r2SCAN+rVV10 predicts that KAlTe2 (#140) has a net magnetic moment of 0.00 μB/atom.

r²SCAN predicts that the IrSi (221) surface (#221) (another cut) (remark: perhaps lowered by a distortion) has a surface energy of 0.07 J/m2.

a photovoltaic cell's simulation (drift-diffusion, with HSE06's gap and AMSET on r2SCAN's bands) predicts that InGeTe3 (#162) has a cell efficiency under the laser at 638 nm of 18.06 %, a fill factor under the laser at 638 nm of 73 %, a short-circuit current per watt under the laser at 638 nm of 510 mA/W and an open-circuit voltage under the laser at 638 nm of 0.49 V.

r²SCAN predicts that the InGaAsP (01-18) surface (#160) has a surface energy of 0.71 J/m2.

r²SCAN predicts that Sc5Ru4Pb (#123) has a volume of 17.9 Å³/atom.

r²SCAN predicts that the (11-1) surface plane of gittinsite (CaZrSi2O7) has a surface energy of 1.52 J/m2.

r²SCAN predicts that the (10-13) surface of Sc4SbS3 (P63/mmc) has a surface energy of 0.93 J/m2.

r2SCAN+D4 predicts that C6H8O2N3Cl (P21/c) has a formation energy of -0.14 eV/atom.

the RPA on formation and cohesion (on r2SCAN's orbitals) predicts that cubic K2SiH6 (#225) has a formation energy by the RPA of -0.23 eV per atom.

r2SCAN+DMFT at 600 K, paramagnetic predicts that orthorhombic YNiO3 (double counting: following, bands: r2scan, kelvin: 600) has a paramagnet's largest lasting local moment along one axis by DMFT of 1.59 μB and a largest instantaneous local moment along one axis by DMFT of 1.73 μB.

r²SCAN gives the L12 Cu3Au (100) surface a surface energy of 1.54 J/m2.

r²SCAN gives Sc2TiN3 (#139) a density of 4.67 g/cm³, an energy above competing phases of 22 meV/atom, a cohesive energy of 6.60 eV/atom and a states at Fermi level of 0.23 per eV per atom.

r²SCAN gives rock salt LaO (#225) a formation energy of -3.06 eV/atom.

an optimally tuned hybrid gives PF5 (#194) a computed band gap of 14.80 eV.

HSE06 predicts that LiMn(CO3)2 (#2) has a computed band gap of 3.16 eV.

r2SCAN+rVV10 gives normal spinel MgIn2S4 a bulk modulus of 75 GPa.